Simulation summary

crystal; symmetry; theory; DOS(EF) [per eV per atom]
DyRuGa3; No. 221; r2SCAN meta-GGA; 0.33
BiCd2HfO6; No. 146; r2SCAN meta-GGA; 0.15
Bi6SbO12; No. 148; r2SCAN meta-GGA; 0.49
ScTeS; No. 63; r2SCAN+rVV10; 0.26
Sr2Au3GaAl4; No. 115; r2SCAN meta-GGA; 0.42
EuSe2O5; No. 2; r2SCAN meta-GGA; 0.69
Sr8Bi2Sb3; No. 65; r2SCAN+rVV10; 0.23
CaLa2Zn2; No. 127; r2SCAN meta-GGA; 0.87
LaIrGe; No. 194; r2SCAN meta-GGA; 0.72
Sr2Pd2Pt2P3; No. 119; r2SCAN meta-GGA; 0.33
Pt3CuGa; No. 15; r2SCAN meta-GGA; 0.42
Hf4SiN2; No. 63; r2SCAN meta-GGA; 0.38